DFT results

MACE-MPA-0 (machine-learned potential) predicts that Pb$_3$S$_4$SeZn$_2$ [R3m, rhombohedral] has a min. optical phonon freq. at Γ (imag. as negative) of 21.63 cm^-1.
PET-OMat-S (machine-learned potential) predicts that CuN$_2$RbTi [P$\bar{4}$m2, tetragonal] has a formation energy per atom of -0.56 eV atom⁻¹.